DFT results

## TaMnCrS6 (Cm)
r²SCAN+rVV10 results
remark: doubtful: the cell and its end members may not have kept one structure
mixing energy relative to TaMn2S6 and TaCr2S6 in the C2/m structure: -42.88 meV atom⁻¹